Crystal  Symmetry  Theory  Result
TaGe9  Pmma  r2SCAN  net magnetic moment 0.0 μB per atom
ScB  P-6m2  r2SCAN  volume 14 Å³ per atom